Crystal	Space group	Functional	Result	experiment
Pt4ZnAlSi	P4/mmm	r²SCAN	phonon-limited resistivity along the most conductive direction at 300 K 3.19 uOhm cm; ratio of the largest to the smallest principal resistivity 1.73; phonon-limited resistivity at 77 K from the Ziman formula (r2SCAN) 0.76 uOhm cm; r2SCAN phonon-limited TCR at 300 K 0.364 % per K; r2SCAN Drude scattering time τ at 300 K 24.3 fs; ħω_p (r²SCAN) 6.74 eV	-
La3CdN	Pm-3m	r²SCAN+rVV10	ΔHf -0.9 eV atom⁻¹	-
NaScCr2O8	I-4m2, #119	r²SCAN	net magnetic moment μ 0.0 μB/atom	-
zinc-blende CuCl	F-43m	DD-r²SCANH with spin-orbit coupling	calculated Eg 3.1 eV	band gap 3.4 eV (direct)